Simulation summary

crystal  method  remark  thermochemical threshold energy at 0 K [eV]
gas-phase dissociative electron attachment e⁻ + AlMe3(PH3) → AlMe2(PH3)⁻ + CH3  B2GP-PLYP-D3(BJ)//ωB97X-D3(BJ)  not checked against measurements  2.96
the gas-phase dissociative electron attachment e⁻ + BH2(OMe) → BH2 + OCH3⁻  ωB97M-V//ωB97X-D3(BJ)  not checked against measurements  4.55